- atomic Cu adsorbed on Al-terminated θ-CuAl2(001) precovered with 10.9 Al per nm², lateral cell area: 1.46 nm²: rev-vdW-DF2 nearest-neighbour Cu_ads–Al_surf distance 2.48 angstrom